Calculated properties

When K3Y3PuS8 (space group R-3m) is calculated with r2SCAN+rVV10, the S 3p orbital occupancy per atom is 4.8 and the S 3p-band center vs. VBM (occupied states) is -1.78 eV.
When Hg₂CdZnS₄ (space group I4̄2m, no. 121) is calculated with r2SCAN, the Hg 5d orbital occupancy per atom is 10, the Hg 5d-band center vs. VBM (occupied states) is -6.29 eV, the Cd 4d orbital occupancy per atom is 10, the Cd 4d-band center vs. VBM (occupied states) is -7.94 eV, the Zn 3d orbital occupancy per atom is 10 and the Zn 3d-band center vs. VBM (occupied states) is -6.24 eV.
When KUAu₂Sb₂ (space group P3̄m1, no. 164) is calculated with r2SCAN+rVV10, the K 3p orbital occupancy per atom is 6.0, the occupied K 3p band centre relative to EF is -14.73 eV, the U 6d orbital occupancy per atom is 2.5, the occupied U 6d band centre relative to EF is -3.33 eV, the U 5f orbital occupancy per atom is 3.1 and the occupied U 5f band centre relative to EF is -0.54 eV.
We ran r2SCAN+U on BiV₅O₁₀ (space group C2/m, no. 12) and found that its Bi 6s orbital occupancy per atom is 1.9, its Bi 6s-band center vs. VBM (occupied states) is -10.28 eV, its Bi 6p orbital occupancy per atom is 1.8, its Bi 6p-band center vs. VBM (occupied states) is -3.47 eV, its V 3d orbital occupancy per atom is 3.0 and its V 3d-band center vs. VBM (occupied states) is -3.48 eV.
When Ca₅Ni₄ (space group C2/m, no. 12) is calculated with r2SCAN, the Ni 3d orbital occupancy per atom is 9.1 and the occupied Ni 3d band centre relative to EF is -1.49 eV.
When K₆TeO₆ (space group R3̄, no. 148) is calculated with r2SCAN, the K 3p orbital occupancy per atom is 5.9, the K 3p-band center vs. VBM (occupied states) is -12.82 eV, the Te 5s orbital occupancy per atom is 0.8, the Te 5s-band center vs. VBM (occupied states) is -8.39 eV, the Te 5p orbital occupancy per atom is 1.3 and the Te 5p-band center vs. VBM (occupied states) is -4.20 eV.
When Ba₂AgAl₇ (space group P4̄m2, no. 115) is calculated with r2SCAN, the Ba 5p orbital occupancy per atom is 5.9, the occupied Ba 5p band centre relative to EF is -13.36 eV, the Ag 4d orbital occupancy per atom is 9.8, the occupied Ag 4d band centre relative to EF is -5.12 eV, the Al 3p orbital occupancy per atom is 2.4 and the occupied Al 3p band centre relative to EF is -2.63 eV.
We ran r2SCAN on Heusler Ni₂CuSn and found that its Sn 5p orbital occupancy per atom is 3.2 and its occupied Sn 5p band centre relative to EF is -4.38 eV.